r²SCAN run on InP (space group F-43m) doped with 3.1×10²⁰ cm⁻³ Ge occupying 1.56% of the P sublattice, periodic dopants (q = 0), undoped r2SCAN+rVV10 cell (remark: not checked against measurements) finished: average relative change in lattice parameter for an unconstrained cell = 0.066 %, linear lattice strain per unit dopant concentration = 2.15 Å3, computed band gap change due to dopant-induced lattice strain alone = -0.012 eV
r2SCAN+rVV10 run on V-doped 2H-MoSe2 (P63/mmc) with 3.12% of Mo sites substituted (5.0×10²⁰ cm⁻³), undoped r2SCAN+rVV10 cell shape and volume, layered bulk with periodically placed neutral dopants (remark: not checked against measurements; rough, as the carriers share unlike valleys) finished: average relative change in lattice parameter for an unconstrained cell = -0.126 %, relative c-axis expansion expected on cell optimization = -0.624 %, fractional change in lattice spacing normal to c if the supercell were relaxed = 0.123 %, linear lattice strain per unit dopant concentration = -2.49 Å3, computed band gap change due to dopant-induced lattice strain alone = -0.033 eV